Crystal & Symmetry & Functional & Calculated electronic band gap [eV] \\
\hline
ThSr$_{2}$H$_{8}$ & Immm, orthorhombic & HSE06 & 2.4 \\
RbO$_{2}$H$_{2}$F & P$\bar{4}$2$_{1}$m, tetragonal & HSE06 & 6.6 \\
BaNiSn & C2/m & HSE06 & 0.0 \\
CuTi$_{2}$O$_{10}$P$_{2}$ & P2$_{1}$/c, monoclinic & r2SCAN & 1.5 \\